BMg3N3 [P4/mmm, tetragonal]; r²SCAN+rVV10; onset of strong absorption (10 per μm): 3.778 eV; reflectance at 589 nm: 13.76 %; refractive index at 589 nm: 2.168; extinction coefficient at 589 nm: 0.138; refractive index at 193 nm: 2.304; extinction coefficient at 193 nm: 0.756
(110)-oriented L10 CoNi surface [P4/mmm, tetragonal], 5.1 Å thick film; WC (remark: doubtful: it includes the strain energy of another functional's geometry); surface energy: 3.09 J/m²